PrPaB4C4 (P4/m, tetragonal)
functional: r2SCAN
mean atomic volume: 10.8 Å3/atom

Ga(NH3)H3 (P21/m)
functional: HSE06+D3
mean atomic volume: 10.3 Å3/atom

BaMgAs2O7 (P21/c)
functional: r2SCAN+rVV10
mean atomic volume: 14.5 Å3/atom

ordered GeAs0.5P1.5 (Pnma, orthorhombic)
functional: r2SCAN
mean atomic volume: 23.2 Å3/atom

Pd2BiTe (P-6m2, hexagonal)
functional: r2SCAN
mean atomic volume: 22.2 Å3/atom

calcium hafnium sulfide (CaHfS3) (Cmcm, orthorhombic)
functional: PBEsol
mean atomic volume: 20.6 Å3/atom

NbReO6 (R3, rhombohedral)
functional: vdW-DF-cx
mean atomic volume: 13.3 Å3/atom

LaIr2Ge7 (Cmmm, orthorhombic)
functional: r2SCAN
mean atomic volume: 20.0 Å3/atom

CaGaSn (P-6m2)
functional: r2SCAN
mean atomic volume: 26.0 Å3/atom

Sr2Hg2SeS3 (Pm, monoclinic)
functional: HSE06
mean atomic volume: 35.4 Å3/atom

P4O7S (Cm, monoclinic)
functional: r2SCAN+rVV10
mean atomic volume: 17.6 Å3/atom

NaTaS2 (P6_3/mmc, hexagonal)
functional: r2SCAN
mean atomic volume: 17.6 Å3/atom